Calculations on Y3NiIn5 [P-62m] with r2SCAN yield a theoretical band gap of 0.00 eV.